Crystal, Space group, Functional, Result
cubic Cs2TlCrI6, Fm-3m, HSE06, largest unsigned sphere-projected magnetic moment among chromium sites 3.26 μB
rhombohedral Ag3Sc3HfSe8, R-3m, r2SCAN, calculated bandgap energy 1.17 eV
monoclinic Ag2GaSn, P2_1/m, r2SCAN, Sn 5s orbital occupancy per atom 1.6; band center ε_5s − E_F of occupied Sn states -6.99 eV; Sn 5p orbital occupancy per atom 2.7; band center ε_5p − E_F of occupied Sn states -3.01 eV
RbSrTiCl6, Cc, HSE06, largest unsigned sphere-projected magnetic moment among titanium sites 0.82 μB